Simulation summary

1. MoV₃, (100) film, film thickness ~9 Å, {100}-oriented with respect to the parent cubic axes, Ta in place of the outermost V: DFT (PBEsol) mean distance to the closest neighbouring atom 2.545 angstrom, thickness excluding van der Waals radii 7.709 angstrom, substituent–host NN distance in the slab 2.509 angstrom
2. Pd₂Ni₂PtLa (Cmmm, no. 65): hybrid DFT (HSE06) calculated band gap 0.00 eV
3. Sc₅YN₆ (P4/mmm, no. 123), substitutional hafnium on the scandium site (HfSc) (site 2 of 3), 1/20 substitution: r2SCAN+rVV10 (remark: doubtful) substitution energy E_sub -0.55 eV
4. ZrTi3Zn8 (P3m1), neutral Zn vacancy (site 1 of 4), 36-atom cell: r2SCAN+D3(BJ)-ATM mean density of states in a window of roughly ±0.4 eV centred on EF 0.466 states/eV per atom, degree of spin polarisation around EF -4.16 %, total spin moment ms of the cell 16.62 μB, largest local spin magnetic moment μ_spin 1.390 μB
5. CrTa₂S₆ (C2/m, no. 12): DFT (r2SCAN) net magnetization 0.28 Bohr magnetons per atom
6. AuTi₄C₂Sb (P-6m2, no. 187), (11-20) slab, 7.8 Å thick film: r2SCAN+SOC (remark: doubtful: it includes the strain energy of another functional's geometry) surface energy σ 1.81 J/m2
7. NiScSi₃ (Cmmm, no. 65), (100) slab, 7.6 Å thick film: DFT (PBEsol) mean density of states in a window of roughly ±0.2 eV centred on EF 0.493 states/eV per atom
8. Ga₂In₃AsSb₄ (P1, no. 1), substitutional silicon on the indium site (SiIn) (next to 1 As and 3 Sb), 1/9 substitution: PET-MAD-S 1.6 (machine-learned potential) substitution energy E_sub 1.00 eV
9. perovskite strontium ferrate(IV), substitutional phosphorus on the oxygen site (PO), 1/24 substitution: hybrid DFT (HSE06) (remark: doubtful: it includes the strain energy of another functional's geometry) substitution energy E_sub -1.43 eV
10. Ga2Al4AsSb5 (C2), neutral Sb vacancy (site 1 of 5), 36-atom cell: hybrid DFT (HSE06) (remark: doubtful: a hybrid seldom loses a moment, so this one has probably kept a false state from its start) calculated largest Eg near the Fermi energy 0.526 eV, calculated HOMO-LUMO energy gap ΔEHL 0.000 eV, total spin moment ms of the cell 0.000 μB, largest local spin magnetic moment μ_spin 0.000 μB
11. Cr₂Zr₂HfN₅ (C2/m, no. 12): DFT (PBEsol) cell volume per atom 10.6 Å³ per atom
12. BiCu₂AgF₈ (I422, no. 97), neutral antisite silver on the copper sublattice (AgCu), 24-site supercell, all Δμ = 0 relative to the elemental phases: DFT (r2SCAN) energy of formation 1.60 eV
13. ZrSc₂O (Cmmm, no. 65): DFT (PBEsol) E_form -1.53 eV atom⁻¹
14. Ni₃PdPt (C2/m, no. 12), substitutional gold on the palladium site (AuPd), 1/6 substitution: optB86b-vdW (remark: doubtful: it includes the strain energy of another functional's geometry) substitution energy E_sub 0.19 eV
15. AgRbCsP (Ama2, no. 40): DFT (PBEsol) E_form -0.31 eV atom⁻¹
16. MoV₂O₆ (P4₂/mnm, no. 136), (101) slab, 8.1 Å thick film: DFT (PBEsol) mean distance to the closest neighbouring atom 1.806 angstrom, film thickness t from the outermost nuclear positions 7.736 angstrom, minimum interatomic distance 1.725 angstrom